{"formula": "the reaction CH2C(O)CHC(CH2)O* → CH2C(O)CHC(CH)O* + H* on Ru(0001)", "xc": "harmonic transition-state theory on optB88-vdW//rev-vdW-DF2", "remark": "the same calculation in rev-vdW-DF2 missed its lab check on barriers", "log₁₀ of the forward rate constant kf (s⁻¹) at 200 °C": 3.3, "log₁₀ of the forward rate constant kf (s⁻¹) at 300 °C": 5.0, "log₁₀ of the forward rate constant kf (s⁻¹) at 400 °C": 6.3, "common logarithm of the rate constant of the back reaction in s⁻¹ per site, at 300 °C and unit coverages": 8.4}
{"formula": "cyclo[C(CCH)CCHCHCHCH]* → cyclo[C(C)CCHCHCHCH]* + CH* on the Mo(110) surface", "xc": "harmonic transition-state theory on optB88-vdW//rev-vdW-DF2", "remark": "the same calculation in rev-vdW-DF2 missed its lab check on barriers", "log₁₀ of the forward rate constant kf (s⁻¹) at 200 °C": 1.8, "log₁₀ of the forward rate constant kf (s⁻¹) at 300 °C": 3.8, "log₁₀ of the forward rate constant kf (s⁻¹) at 400 °C": 5.2, "common logarithm of the rate constant of the back reaction in s⁻¹ per site, at 300 °C and unit coverages": 2.4}